Computed values

Crystal; Space group; Case; Method; Result
La₂Ag₃InGa₄; #115; -; r2SCAN; "real part of the dielectric constant at a wavelength of 633 nm -3.6; imaginary part of the relative permittivity at 633 nm 18"
Gd₅O₄(SeO₃)₂Br₃; #12; -; r2SCAN; "single-crystal elastic constant C11 150 GPa; single-crystal elastic constant C12 68.1 GPa; single-crystal elastic constant C13 26.2 GPa; single-crystal elastic constant C22 154 GPa; single-crystal elastic constant C23 21.4 GPa; single-crystal elastic constant C33 78.9 GPa"
Mg₂(SO₃)(SO₄); #2; -; r2SCAN; "number of electrons in occupied 3p states per S atom 1.6; normalized first moment of the occupied S 3p projected density of states about the VBM -6.12 eV; number of electrons in occupied 2p states per O atom 5.0; normalized first moment of the occupied O 2p projected density of states about the VBM -3.93 eV"
CsBC₃ClF₉; #198; -; HSE06; calculated energy band gap 8.4 eV
CuPd₂F₆; #15; -; r2SCAN+U+rVV10; "number of electrons in occupied 3d states per Cu atom 9.2; normalized first moment of the occupied Cu 3d projected density of states about the VBM -4.74 eV; number of electrons in occupied 4d states per Pd atom 8.4; normalized first moment of the occupied Pd 4d projected density of states about the VBM -1.51 eV; number of electrons in occupied 2p states per F atom 5.6; normalized first moment of the occupied F 2p projected density of states about the VBM -4.79 eV"
ScCuSn; #186; Sn-119 Mossbauer data; r2SCAN; "isomer shift at Sn nuclei (CaSnO₃ or SnO₂ standard) 1.60 mm/s; Sn quadrupole splitting -0.57 mm/s; principal EFG component Vzz at the Sn site 6.82 ×10²¹ V/m²; η of the EFG at Sn 0.00"
AgMnS₂; #194; -; r2SCAN; "ε2^inter(0.5 eV) 21; ε2^inter(0.75 eV) 3.8; ε2^inter(1 eV) 2.7; ε2^inter(1.25 eV) 4.2; ε2^inter(1.5 eV) 4.2; ε2^inter(2 eV) 5.8"
Tb₃ReO₇; #38; -; r2SCAN; "DOS effective mass md* of the conduction band 8.3 m0; effective density of states for electrons at T = 300 K 6e+20 cm⁻³; E(next same-spin CB) − E(lowest CB) 0.00 eV; hole effective mass mp* 16 m0; valence-band density-of-states effective mass 8.5 m0; NV (300 K) 6.2e+20 cm⁻³"
MnV₂TeO₇; #2; -; HSE06; calculated energy band gap 2.8 eV
Li₂Mn₂Br₇; #12; -; r2SCAN+U+rVV10 shifted to the HSE06 gap; "n∞ 2.57; electronic contribution to the dielectric constant 6.63; RI at 589 nm 1.30; Δn (long-wavelength limit) 1.306; 589 nm birefringence 0.746; E_onset (direct absorption, α = 1/μm) 0.92 eV"
Ba₃Sb; #62; -; r2SCAN+rVV10; net magnetization 0.0 μB/atom
TaNb3Mn8; P1; -; r2SCAN; bulk modulus 96 GPa